According to DFT-PBEsol, a nanosheet of tungsten disulfide (strained +4.8% along both in-plane axes) has an energy relative to the unstrained cell of 67.88 meV/atom and a mean in-plane stress, positive in tension of 7.445 N/m.